When the band of the antisymmetric deformation of CH3 bonded to N (the higher in wavenumber of 2 such; 2 modes per cell) at the reacting site after the step SiMe3(NMe2) → SiMe3* + NMe2* on bare GaN(10-10) (1.0 nm² cell) is calculated with r²SCAN+rVV10 (remark: the product may have lower forms), the harmonic wavenumber (intensity-weighted mean) is 1495 cm-1 and the harmonic wavenumber with D in place of H is 1078 cm-1. We ran harmonic transition-state theory on RPBE//rev-vdW-DF2 on the reaction CH3CH(CH2)CH3* → CH3C(CH2)CH3* + H* on Al/Cu-terminated θ-CuAl2(101) and found that its log10 of the forward rate constant in s⁻¹ (200 °C) is 1.5, its log10 of the forward rate constant in s⁻¹ (300 °C) is 3.4, its log10 of the forward rate constant in s⁻¹ (400 °C) is 4.8 and its log10 of the backward rate constant in s⁻¹ (300 °C, per site at unit coverages) is 6.4.